Computed values

rock-salt CaTe [Fm-3m], neutral Cu interstitial, Te-rich environment, 32 atoms per supercell by r²SCAN+D3(BJ)-ATM → defect formation enthalpy ΔH_f 1.96 eV